Simulation summary

LDA predicts that an atomically thin sheet of tungsten disulfide (WS$_2$) (ε$_{biax}$ = +0.75% in plane) has a total energy per atom referenced to zero strain of 1.623 meV per atom and a mean normal membrane stress (tension positive) of 1.406 N/m.
WC predicts that Cs2PdI6 (I4/mmm) ((001) biaxial strain, ε = -1%) has a total energy per atom referenced to zero strain of 0.935 meV per atom and an average in-plane stress (σ$_{xx}$ + σ$_{yy}$)/2 (tensile > 0) of -0.344 GPa.
PET-OMat-S (machine-learned potential) gives rutile vanadium dioxide (P4$_2$/mnm, #136) (uniaxially strained by +2% along [100], zero transverse strain) a total energy per atom referenced to zero strain of 3.942 meV per atom and an applied uniaxial stress (σ > 0 for tension) of 6.038 GPa.
PBE+U gives TiGeO$_4$ (Cmmm, #65) ((100) in-plane biaxial strain of -2%) a total energy per atom referenced to zero strain of 14.48 meV per atom and an average in-plane stress (σ$_{xx}$ + σ$_{yy}$)/2 (tensile > 0) of -11.56 GPa.
EAM (force field) gives Fe$_4$Pt$_3$Pd (Cmmm, #65) ((010) in-plane biaxial strain of +1%) a total energy per atom referenced to zero strain of 2.323 meV per atom and an average in-plane stress (σ$_{xx}$ + σ$_{yy}$)/2 (tensile > 0) of 2.885 GPa.
HSE06 predicts that zirconium titanate (ZrTiO$_4$) (P2/c, #13) ((010) in-plane biaxial strain of +2%) (remark: doubtful: it includes the strain energy of another functional's geometry) has a total energy per atom referenced to zero strain of 6.851 meV per atom.
EAM (force field) gives fcc titanium ((110) in-plane biaxial strain of +1.5%) a total energy per atom referenced to zero strain of 5.082 meV per atom and an average in-plane stress (σ$_{xx}$ + σ$_{yy}$)/2 (tensile > 0) of 3.054 GPa.
LDA gives MgZn$_3$O$_4$ (P3m1, #156) ((0001) in-plane biaxial strain of +0.5%) a total energy per atom referenced to zero strain of 0.378 meV per atom and an average in-plane stress (σ$_{xx}$ + σ$_{yy}$)/2 (tensile > 0) of 1.016 GPa.